Computed values

Within DFT (LDA), Cu2 Mn1 S1 Se3 Si1 in Cm is found to have a magnetic moment of 0.62 μ_B/atom.
Within SCAN+rVV10, Fe1 Ru2 Sc3 in P4/mmm (under 12 GPa) is found to have a magnetic moment of 0.29 μ_B/atom.
Co2 Cu3 Ni6 Ru4 in C2/m (-2.25% strain along the [010] axis, no transverse cell relaxation) was studied in DFT-r2SCAN, where its magnetic moment equals 0.46 μ_B/atom.
Within DFT-r2SCAN, Ca1 Eu1 Fe4 Si4 in Cmmm ((010) biaxial strain, ε = -1%) (remark: doubtful: it relaxed to a cell whose proportions differ from the given one's by over 8%) is found to have a magnetic moment of 1.52 μ_B/atom.
Within DFT-PBEsol, Ge2 Mn1 Ru1 Sc1 in I-4m2 is found to have a magnetic moment of 0.56 μ_B/atom.
LaNiO6I in P312 was studied in mBEEF, where its magnetic moment equals 0.22 μ_B/atom.
Within DFT-HSE06, Ba2CoCuN in P4/mmm (on the lattice of Ba2CoAuN) (remark: doubtful) is found to have a magnetic moment of 0.01 μ_B/atom.
Within v2-sregTM, Mg5MnPt6 in Immm (remark: not the ground state) is found to have a magnetic moment of 0.37 μ_B/atom.
Ni3 Pd1 Pt4 in I4/mmm ((110) biaxial strain, ε = +0.5%) was studied in DFT-PBEsol, where its magnetic moment equals 0.45 μ_B/atom.
Within BEEF-vdW, Fe7 Ni3 in C2/m (+2% strain along the [001] axis, no transverse cell relaxation) is found to have a magnetic moment of 1.94 μ_B/atom. In the lab, unstrained Fe0.7Ni0.3 (alloy) shows a saturation moment per atom of 2.272 μB (2 K, mean moment, mainly bcc with minor fcc before annealing).
Gd1 H1 O1 in R-3m ((0001) biaxial strain, ε = -1.5%) was studied in PBEsol+SOC, where its magnetic moment equals 2.32 μ_B/atom.
Within DFT-r2SCAN, F6 Rb2 Ru1 in P-3m1 (with the lattice vectors of Cs₂RuF₆) is found to have a magnetic moment of 0.22 μ_B/atom.
Fe1 Mn1 Nb1 Sc1 in P4/nmm was studied in DFT-r2SCAN, where its magnetic moment equals 0.46 μ_B/atom.
Ca1 F6 In1 V1 in P312 was studied in DFT-HSE06, where its magnetic moment equals 0.22 μ_B/atom.
Within HSE06+D3(BJ), Se6 Sn2 V1 in C2/m (+3% strain along the [010] axis, no transverse cell relaxation) (remark: doubtful: the k-mesh, or the interpolation on it, may be too coarse) is found to have a magnetic moment of 0.13 μ_B/atom.
Br2 Fe1 I2 Li1 in C2 was studied in PBEsol+SOC, where its magnetic moment equals 0.00 μ_B/atom.